Simulation summary

Crystal, Space group, Case, Functional, Remark, Result
Ni3 P4 Ru1 Y2, P-4m2, "antimony-for-phosphorus substitution (site 2 of 3), on 1 of 16 sublattice sites", vdW-DF-cx, doubtful: it includes the strain energy of another functional's geometry, ΔE_sub 2.51 eV
(001)-oriented Bi1 Pt1 Se1 surface, P2₁3, 9.7 Å thick film, MS-PBEl, -, N(E) within ~0.2 eV of EF 0.408 states/eV per atom
Pt3 Ta1 Ti2, Imma, "niobium-for-titanium substitution (next to 8 Pt, 2 Ta and 2 Ti), on 1 of 12 sublattice sites", HSE, -, ΔE_sub 0.45 eV
(100)-oriented ordered In₀.₇₅Ga₀.₂₅P surface, I-42m, 14.4 Å thick film, HSE, -, surface energy per unit area 1.03 J/m^2
NiAs-type TiSe, P6₃/mmc, "hafnium-for-titanium substitution, on 1 of 18 sublattice sites", HSE, -, N(E) within ~0.4 eV of EF 0.402 states/eV per atom
Al2 O7 Rb2 Sb2, P-3m1, "fluorine-for-oxygen substitution (5-fold site), on 1 of 14 sublattice sites", WC, -, net spin magnetization integrated over the cell 1 μ_B; largest atomic spin magnetic moment 0.596 μ_B
NiS2, P21/c, "sheet, 4 layers", HSE, -, theoretical minimum vertical band gap 1.942 eV
Ba1 O6 W2, C2/m, -, MS1, -, theoretical occupied-unoccupied gap 1.433 eV
Cu2CdSnS2Se2, Fmm2, "Bi substituting for Sn, 1 in 4", r2SCAN+rVV10, "doubtful: the moment doesn't fit the electron count, so bands are partly filled on this k-mesh", net spin magnetization integrated over the cell 0.649 μ_B; largest atomic spin magnetic moment 0.072 μ_B
Ir1 Sc6 Te2, P31m, "lead-for-iridium substitution, on 1 of 6 sublattice sites", GAM, -, N(E) within ~0.4 eV of EF 0.990 states/eV per atom
ordered Mg₀.₅Zn₀.₅O, P6₃mc, "neutral magnesium vacancy defect, 32-atom simulation cell", GGA-PBEsol, -, net spin magnetization integrated over the cell 1.999 μ_B; largest atomic spin magnetic moment 0.392 μ_B
Ag3 Cu1 Pd4, C2/m, "gold-for-silver substitution (next to 4 Ag and 8 Pd), on 1 of 12 sublattice sites", HSE, -, ΔE_sub -0.10 eV
ordered WSe₀.₅Te₁.₅, Pmc2₁, "two-dimensional structure, 3L", HSE12s, doubtful, IP 4.37 eV
Ta2Si, Pnma, "Ru substituting for Ta (10-fold site), 1 in 16", BLYP, -, N(E) within ~0.4 eV of EF 0.501 states/eV per atom
(11-20)-oriented Cd1 S2 Te2 Zn3 surface, P3m1, 6.2 Å thick film, r²SCAN, -, electron affinity (EA) 3.51 eV
Cr4 Mo1 Pt1, F-43m, -, GGA-PBEsol, -, N(E) within ~0.4 eV of EF 0.936 states/eV per atom